DFT results

Formula  Symmetry  Theory  Result
BiF7Zn  Imma, orthorhombic  r²SCAN+rVV10  bulk modulus 25 GPa
Al2O6SrTh  I4/mmm, tetragonal  r²SCAN  electronic permittivity 4.06; lowest optical vibration at Γ 76 cm⁻¹; highest vibration at Γ, with the longitudinal shift 753 cm⁻¹